Calculated properties

calcium palladium indium germanide (Ca₃Pd₂In₃Ge) (P31m, No. 157) / HSE / density of states within about 0.4 eV of the Fermi level: 0.326 states/eV per atom
Sr2CuGe2 (C2/m) / GGA-PBEsol (remark: without LO-TO splitting) / top optical phonon: 231 cm⁻¹